Calculated properties

HSE06+D3 predicts that SrP [P6̄2m, no. 189] has a computed band gap of 1.20 eV.
BSE on r2SCAN predicts that ThNCl [P4/nmm, no. 129] has a linear dichroism of the Cl K edge of 0.07 Mb and a depth of the Cl K edge's first peak under the conduction band by the Bethe-Salpeter equation of -1.0 eV.
r2SCAN with independent particles and HSE06's gap, at long wavelengths gives Sb4Te3Se3 [Pmc21] a long-wave birefringence by independent particles of 0.810 and a long-wave refractive index by independent particles of 4.61.
a learned potential, harmonic, on a structure that the potential relaxed and DFT didn't gives KSeO₂F [P2₁/m, no. 11] a lowest optical phonon at Γ (negative if imaginary) by a learned potential of 49 cm⁻¹, a highest phonon at Γ without the LO shift by a learned potential of 918 cm⁻¹, a lowest phonon among the waves that double the cell (negative if imaginary) by a learned potential of -27 cm⁻¹, a most imaginary phonon (negative, or 0 if there is none) by a learned potential of -27 cm⁻¹ and a top of the phonon spectrum by a learned potential of 948 cm⁻¹.
r2SCAN+rVV10 gives Dy₂GeBr₂ [P3̄m1, no. 164] a volume of 28.6 Å³ per atom.
r2SCAN+DMFT at 600 K with a fixed double counting predicts that D03 Fe₃Si has a resistivity's change with a tenth of the assumed scattering rate of 5 %, a paramagnet's power factor at 600 K by DMFT of 1.6 μW/(cm K²) and a paramagnet's electronic thermal conductivity at 600 K by DMFT of 8.5 W/(m K).
r2SCAN+rVV10 predicts that the (0001) surface of Ti₃TeS₅ [P3m1, no. 156] has a surface energy of 0.18 J/m².
r2SCAN+DMFT at 600 K with no U on the anions predicts that Ruddlesden–Popper Sr₃V₂O₇ [I4/mmm, no. 139] (remark: as a metal, which may be false) has a daylight transmittance of a metal's 10 nm film by DMFT of 91 %, a solar absorptance of a metal's flat surface by DMFT of 77 %, an absorption coefficient at 633 nm by DMFT of 3.1 per μm, a reflectance at 633 nm by DMFT of 10 % and a gap of the paramagnet in DMFT's optics of 0.0 eV.
r2SCAN+U predicts that ScCrO₃ [Pnma, no. 62] has a formation energy of -3.14 eV per atom.
r²SCAN predicts that MgGeAs2 [I-42d] has a Debye mean of the sound speeds of 2.93 km/s, a highest sound speed in any direction of 5.20 km/s, a lowest sound speed in any direction of 2.03 km/s, an acoustic impedance of a polycrystal of 20.3 MRayl and a least lattice thermal conductivity at 300 K by Cahill's model of 0.62 W/(m K).
r2SCAN+rVV10 predicts that SrNiSn₂ [Cmcm, no. 63] has a width of the hyperbolic range of photon energy of 0.00 eV, a chroma C* of 3, a lightness L* of 71, a redness a* of 3, a yellowness b* of 0.0 and a least plasma energy over polarisations of 3.89 eV.
r²SCAN predicts that NiPdGe [P6̄2m, no. 189] (spin-orbit: if heavy) has a logarithmic mean energy of the phonons that couple of 12.9 meV and a product of λ and the phonons' mean square energy in r2SCAN, with any correction for spin-orbit coupling of 67 meV².
r2SCAN+rVV10, harmonic gives ordered PbTe₀.₅Se₀.₅ [R3̄m, no. 166] a root-mean-square displacement of Te along one axis at 298 K by r2SCAN with dispersion forces of 0.1045 Å.
r2SCAN+rVV10 predicts that Sr₂Pd₂Ge [Fdd2, no. 43] has a magnetic moment of 0.00 μB per atom.
r²SCAN gives the (112) surface of BaAu₄Al₄ [I4/m, no. 87] a surface energy of 1.04 J/m².
r2SCAN+rVV10 gives Sn₄As₃ [R3̄m, no. 166] a bulk modulus of 55 GPa.